DFT results

crystal & symmetry & method & remark & result \\
\hline
KSr5TaO8 & Immm & r2SCAN meta-GGA & - & net magnetic moment μ 0.00 μ_B/atom \\
KLiSO4 & P63 & r2SCAN meta-GGA & - & E_f -2.05 eV atom⁻¹ \\
(101) beta-MoGe2 surface & - & DFT (PBE) & - & γ_surf 1.51 J/m2 \\
BaErCuSe3 & #63 & r2SCAN meta-GGA & 4f moments left out & net magnetic moment μ 0.00 μ_B/atom \\
MgAu9 & #10 & r2SCAN meta-GGA & - & net magnetic moment μ 0.00 μ_B/atom \\
perovskite KZnF3 & - & r2SCAN meta-GGA & - & net magnetic moment μ 0.00 μ_B/atom \\
Ti3AlC2 & P63/mmc & r2SCAN meta-GGA & - & net magnetic moment μ 0.00 μ_B/atom \\
SnSe doped to 10^19.6 cm⁻³ with sodium and grown at 495 °C with the anion chemical potential a fraction 1 of the way from the anion-poor to the anion-rich limit & - & VASP (PBEsol with hybrid band edges) & - & decimal logarithm of the hole number density per cubic centimetre 19.61; log10 of the number of compensating elementary charges per cm³ 14.83; dopant chemical potential relative to saturation -0.156 eV \\
Ho3RuPt2 & #123 & r2SCAN meta-GGA & - & E_f -1.07 eV atom⁻¹ \\
NV defect in diamond (charge state −1, back Si, 0.53% C-13, 10% Si-29) with strain components (+0.1, +0.1, 0) in percent & - & r²SCAN hyperfine tensors in a cluster-correlation expansion & - & effective transverse relaxation time T_2* 3.26 µs; T_2 1.83 ms \\
AuSe & #69 & vdW-DF-cx & - & E_exf 24.9 meV/Å² \\
ZrPtSn & #216 & r²SCAN+rVV10 & - & V/N 21.4 Å^3/atom \\